an O vacancy near the interface of Al2O3 on GaN(0001) (0.8 Å into the amorphous Al2O3 from interface 1, the Ga face, (0001), of GaN against Al2O3) was studied in DFT-HSE06 (remark: one site in one model; a metastable level; a lower structure may be missing; this method missed its lab check), where its transition level above valence band of GaN (+2/+1) equals 2.27 eV.
a Ga dangling bond (backed by three N) with added OH near the interface of SiO2 on the polar faces of GaN (interface 1 (SiO2 on Ga-polar GaN(0001)), 0.7 Å into the GaN) was studied in TASK (remark: one site in one model; a metastable level in HSE06; a lower structure may be missing; the passivant also bonds to other atoms; the defect moves or rebonds away from this site; the same calculation in HSE06 missed its lab check), where its transition level above valence band of GaN (+1/0) equals 0.83 eV.